First-principles data

Within SevenNet-0 (machine-learned potential), ZnK2O2 [I4/mmm] is found to have a shear modulus (Hill average) of 12.28 GPa, a Young's modulus (Hill average) of 32.06 GPa, an elastic constant C11 of 37.40 GPa, an elastic constant C12 of 13.88 GPa, an elastic constant C13 of 19.12 GPa and an elastic constant C33 of 90.29 GPa.

Mo8CrW [P-1] was studied in optB88-vdW, where its density of states within about 0.4 eV of the Fermi level equals 0.727 states/eV per atom.

Within DFT-PBEsol, GaPt2Ag4Ge [P-6m2] is found to have a volume of 17 Å³ per atom.

CaAgRhH6 [F-43m] (-0.75% uniaxial strain along [001]) was studied in DFT-PBEsol, where its lowest optical phonon at the zone centre (negative if imaginary) equals -138.2 cm⁻¹, its mean electronic relative permittivity equals 5.968, its long-wavelength refractive index (mean over directions) equals 2.443 and its birefringence (extraordinary less ordinary index) equals -0.005.